DFT results

With B2GP-PLYP-D3(BJ)//ωB97X-D3(BJ), we obtain for gas-phase PF3⁺ formation via e⁻ + Mo(PF3)5 → Mo(PF3)4 + PF3⁺ + 2e⁻ (remark: not checked against measurements) a thermochemical threshold E_th(0 K) of 13.09 eV.
Calculations on the EI fragmentation AuCl + e⁻ → Cl⁺ + Au + 2e⁻ in the gas phase with B2GP-PLYP-D3(BJ)//ωB97X-D3(BJ) (remark: not checked against measurements) yield a thermochemical threshold E_th(0 K) of 15.72 eV.
With B2GP-PLYP-D3(BJ)//ωB97X-D3(BJ), we obtain for the gas-phase dissociative ionization e⁻ + GeH2(NMe3) → GeH2⁺ (as loosely held pieces) + NMe3 + 2 e⁻ (remark: not checked against measurements) a thermochemical threshold E_th(0 K) of 10.01 eV.
Calculations on the gas-phase dissociative ionization e⁻ + AlMe2(dmae) → AlMe(dmae)⁺ + CH3 + 2 e⁻ (dmae: 2-dimethylaminoethoxo) with B2GP-PLYP-D3(BJ)//ωB97X-D3(BJ) (remark: not checked against measurements) yield a thermochemical threshold E_th(0 K) of 8.45 eV.
Calculations on the gas-phase dissociative electron attachment e⁻ + ZrF2(NMe2)2 → ZrF2(NMe2) + NMe2⁻ with ωB97M-V//ωB97X-D3(BJ) (remark: not checked against measurements) yield a thermochemical threshold E_th(0 K) of 3.28 eV.
With CCSD(T)//ωB97X-D3(BJ), we obtain for dissociative electron ionisation of an isolated HNSi molecule giving neutral NH, Si⁺ and 2 outgoing electrons (parent molecule: iminosilylene) (remark: not checked against measurements) a thermochemical threshold E_th(0 K) of 14.61 eV.
Calculations on the gas-phase dissociative electron attachment e⁻ + GaMe(vinyl) → GaMe + C2H3⁻ with B2GP-PLYP-D3(BJ)//ωB97X-D3(BJ) (remark: not checked against measurements) yield a thermochemical threshold E_th(0 K) of 1.20 eV.
With ωB97M-V//ωB97X-D3(BJ), we obtain for the reaction Mo(CO)3(PH3)(g) + e⁻ → Mo(CO)2(PH3)⁺(g) + CO(g) + 2e⁻ (remark: not checked against measurements; far from the other functionals; a ground state's spin is unsure) a thermochemical threshold E_th(0 K) of 8.66 eV.
With ωB97M-V//ωB97X-D3(BJ), we obtain for the gas-phase dissociative ionization e⁻ + SnH3(OH) → SnH2(OH)⁺ + H + 2 e⁻ (remark: not checked against measurements) a thermochemical threshold E_th(0 K) of 10.59 eV.
Calculations on the dissociative attachment process e + RhOBr2 → Br⁻ + RhOBr in the gas phase with PBE0-D3(BJ)//ωB97X-D3(BJ) (remark: not checked against measurements) yield a thermochemical threshold E_th(0 K) of -0.81 eV.
Calculations on the gas-phase dissociative electron attachment e⁻ + SiMe2F(NHSiMe3) → SiMe2F⁻ + NHSiMe3 with r²SCAN-D4//ωB97X-D3(BJ) (remark: not checked against measurements) yield a thermochemical threshold E_th(0 K) of 3.88 eV.
Calculations on the gas-phase dissociative ionization e⁻ + MgEt2 → MgEt⁺ + C2H5 + 2 e⁻ with CCSD(T)//ωB97X-D3(BJ) (remark: not checked against measurements) yield a thermochemical threshold E_th(0 K) of 8.79 eV.